Simulation summary

rSCAN gives Ag<sub>2</sub>HgGeTe<sub>2</sub>S<sub>2</sub> (space group #5) (remark: doubtful: it includes the strain energy of another functional's geometry) an E<sub>mix</sub> (ref. Ag<sub>2</sub>HgGeTe<sub>4</sub> and Ag<sub>2</sub>HgGeS<sub>4</sub>, both I-4) of 27.50 meV/atom.